First-principles data

Compound & Space group & System & Functional & Remark & Result \\
\hline
gas-phase reaction Hf(N(CH3)2)4 → Hf(N(CH3)2)3(CH3N) + CH3 & - & - & a collision-limit estimate on ωB97M-V//PBE0-D3(BJ) with Lindemann falloff & not checked against measurements & upper bound on the rate constant as log10(k/s⁻¹), 300 °C, 100 Pa N2 -12.3 \\
tetragonal molybdenum disilicide & I4/mmm & Cu diffusing by the vacancy mechanism, on Si's site, paired with a vacancy of Si, rich limits set by the pure elements or spontaneous vacancies, ignoring other compounds & r2SCAN & this method missed its lab check; may not be converged with the cell's size; a lower, disordered structure isn't counted; diffusion in real samples may be far faster & diffusion activation energy at the equilibrium vacancy concentration under Mo-rich conditions 2.75 eV; diffusion activation energy at the equilibrium vacancy concentration under Si-rich conditions 3.45 eV \\
amorphous Si3N4 with 4.3 NH2 and 4.3 NH per 100 Å² of surface & - & reaction Ru(chd)(CO)3 → Ru(chd)(CO)2* + CO (Ru(chd)(CO)3 = tricarbonyl(1,3-cyclohexadiene)ruthenium), 1.16 nm² cell, gas at 10 Pa & transition-state theory on HSE06-D3(BJ)//r2SCAN+rVV10 & r2SCAN+rVV10 missed its lab check on sticking probabilities; its edge-sharing tetrahedra may be unusually reactive; one patch of a glass that a learned potential made; the slab has a lower form & log10(r_net / s⁻¹) per site at 150 °C, competing reactions neglected -11.0; log10(r_net / s⁻¹) per site at 250 °C, competing reactions neglected -9.0; log10(r_net / s⁻¹) per site at 350 °C, competing reactions neglected -7.7; log10(r_net / s⁻¹) per site at 450 °C, competing reactions neglected -6.7 \\
interstitial O near a-SiO2 on a-InGaZnO4, model 2 & - & 1.1 Å into the amorphous InGaZnO4 from interface 2, bonded to 2 In + 1 Zn at charge +2, bonded to 2 In + 1 Zn at charge -2 & HSE06 & one site in one model; the glass itself may hold the carrier; the defect moves or rebonds away from this site; this method missed its lab check & thermodynamic transition level ε(+2/+1) relative to the valence band maximum of amorphous InGaZnO4 0.43 eV; Ec − E(+2/+1), amorphous InGaZnO4 2.19 eV; thermodynamic transition level ε(+2/+1) relative to the valence band maximum of amorphous SiO2 1.16 eV; Ec − E(+2/+1), amorphous SiO2 6.31 eV \\
the gas-phase ion-pair formation e⁻ + RuH2(CO)4 → RuH2(CO)3⁻ + CO⁺ + e⁻ & - & - & PBE0-D3(BJ)//ωB97X-D3(BJ) & not checked against measurements & thermochemical threshold at 0 K 13.90 eV \\
rhombohedral indium gallium zinc oxide & R3m & point defect Ge_{In}, ordered model, charge +1, no free-carrier scattering, 1e20 defects/cm³ & PBEsol (partly with r2SCAN force constants) + T-matrix and Boltzmann transport & the same calculation in r2SCAN missed its lab check on dopants that give free carriers; the defect's scattering is probably a little low; the real, disordered material conducts heat much less well & κL (⊥ c, 300 K) 23.4 W/(m K); lattice thermal conductivity along the c axis at room temperature 17.6 W/(m K) \\
an isolated pair of neutral Mn and Cu atoms & - & lowest electronic state found, classical scattering by the repulsive part of the potential, by centre-of-mass energy & scalar-relativistic CCSD(T) & not checked against measurements; less sure, as one determinant describes the pair poorly & momentum-transfer cross section at 100 eV 3.30 Å²; momentum-transfer cross section at 300 eV 1.99 Å²; momentum-transfer cross section at 1000 eV 1.06 Å²; momentum-transfer cross section at 3000 eV 0.560 Å² \\
gaseous Zr(NH2)2(NMe2)2⁻ & - & doublet, anion of: diamidobis(dimethylamido)zirconium & ωB97X-D3(BJ) & more diffuse functions might bind the anion more; the ion is at best metastable & central atom–ligand distance d(Zr–N) 2.127 Å; minimum bond angle θ(N–Zr–N) 96 °; maximum N-Zr-N angle 130 ° \\
orthorhombic titanium monosilicide & Pnma & Ti randomly substituted for Si, 3.1 per 100 lattice sites, or 6% of the Si sites & PBEsol & - & ρ_calc 4.36 g/cc; volume change relative to the perfect crystal with the same number of lattice sites (uncertainty at least 0.5 percentage points) 1.2 % \\
In2O3 (amorphous) & - & O atom (bonded to 3 In at 2.04 to 2.10 Å) (the highest in coupling of 3 such), defect-free, quenched sample 1 & HSE06 on r2SCAN geometries & such values missed their lab check; a learned potential made the glass & ¹⁷O quadrupolar coupling constant C_Q 5.23 MHz \\
divacancy on the selenium sublattice within a single atomic plane of free-standing puckered GeSe (monolayer) & - & - & HSE06 & the same atoms are lower as another defect; such values missed their lab check & ε(1+/0) − Ev 0.11 eV; donor ionization energy (1+/0) 1.80 eV; vacuum-aligned ε(+1/0) -5.00 eV; acceptor ionization energy (0/1-) 1.54 eV; Ec − ε(0/1-) 0.37 eV; vacuum-aligned ε(0/-1) -3.58 eV \\
monoclinic hafnium oxide & P21/c & H_{i}–Si_{Hf}, charge 0, spin 1/2, about C1 symmetry, nucleus: O with 3 Hf at 2.10 to 2.18 Å, 2.55 Å from the atom with the most spin & HSE06 & this charge is never the stable one & ¹⁷O principal hyperfine coupling constant (smallest in magnitude) -19.0 MHz; oxygen-17 hyperfine interaction tensor eigenvalue with the middle absolute value -19.1 MHz; ¹⁷O A-tensor eigenvalue of largest magnitude -34.3 MHz; core-polarisation term of the isotropic ¹⁷O HFCC 3.67 MHz \\
reaction W((CH3)3CN)2(N(CH3)2)* → W((CH3)3CN)2* + N(CH3)2* on Si-terminated tetragonal WSi2(112) & - & - & RPBE//rev-vdW-DF2 & this method puts whole depositions too far uphill & reaction energy with each species adsorbed separately -1.02 eV \\
nonpolar orthorhombic Pbcn polymorph of ZrO2 at cation fractions of 6.25% In and 6.25% Ta & - & stress-free, one quasi-random Zr28In2Ta2O64 cell & r2SCAN & not checked against measurements & shortest pseudocubic lattice parameter 4.973 Å; intermediate pseudocubic lattice parameter 5.227 Å; longest pseudocubic lattice constant 5.728 Å \\
4H-SiC & P63mc & Fe on Si's site, 4H polytype, charge +2, spin 1, on the hexagonal site of Si, about C3v symmetry, nucleus: Si with 4 C at 1.88 to 1.89 Å, 5.33 Å from the atom with the most spin, mean of 9 alike & DD-PBE0 on HSE06 geometries & may be spin-contaminated & atomic spin population (Voronoi partitioning) 0.001 electrons \\
the gas-phase reaction Zr(N(CH3)2)3Cp → ZrH(N(CH3)2)2Cp + CH3NCH2 & - & - & ωB97M-V//PBE0-D3(BJ) & this method missed its lab check on main-group barriers; the saddle lies below the separated products & activation enthalpy of an individual reaction step at 298 K 174.1 kJ mol⁻¹ \\